Computed values

[PBE+rVV10L] SnZnO2 [P21/m]: electron band mass = 0.39 m_0
[PET-OMAD-S (machine-learned potential)] Hf6CoBi2 [P-62m], +3% biaxial strain in the (0001) plane, other dimensions held: strain energy = 27.06 meV per atom, average in-plane normal stress (+ tensile, − compressive) = 6.916 GPa